First-principles data

| Formula | Symmetry | System | Method | Remark | Result |
|---|---|---|---|---|---|
| LaAl2N3 | P-3m1 | - | GGA-PBEsol | - | atomic volume 11.1 Å³ per atom |
| GeCrTe$_3$ | - | ultrathin sheet, +1.2% in-plane biaxial strain | GGA-PBE | - | conduction-band effective mass 0.63 m_e |
| shcherbinaite (vanadia) | - | biaxial ε$_∥$ = +0.5%, (100) plane | GGA-PBE | - | conduction-band effective mass 3.11 m_e |
| HgMg$_4$O$_5$ | #166 | - | GGA-PBE | doubtful | orientationally averaged effective hole mass (harmonic average) 1.508 m_e |